Computed values

Crystal	Space group	System	Method	Remark	Si-29 contact hyperfine constant [MHz]	Anisotropic part b of the silicon-29 hyperfine interaction (where A∥ = a + 2b) [MHz]
3C-silicon carbide	No. 216	substitutional Co impurity at the Si site, 3C polytype, charge -1, spin 2, about D2d symmetry, nucleus: Si with 4 C at 1.85 to 1.90 Å, 3.07 Å from the atom with the most spin, mean of 4 alike	r2SCAN on HSE06 geometries	the isotropic part lacks core polarization	-5.34	-0.77